Calculations on Sb substituting for Sn in Si2GeSn (space group R3m) (1 in 7) with DFT-PBEsol (remark: doubtful) yield a density of states within about 0.4 eV of the Fermi level of 0.175 states/eV per atom.